Calculated properties

TaTiW2Co8 in P3m1, no. 156 | PBEsol | wavenumber of the lowest-lying optical phonon at the Brillouin zone centre (negative if imaginary): 24.81 1/cm